1. tetragonal AgAuCdSiS$_4$ (I$\bar{4}$, No. 82): HSE06 mass density 5.356 g/cm³, mean NN distance 2.294 angstrom, lattice parameter a 5.575 angstrom, c 11.44 angstrom, average distance between Ag and its 4 nearest neighbours 2.556 angstrom, average distance between Au and its 4 nearest neighbours 2.521 angstrom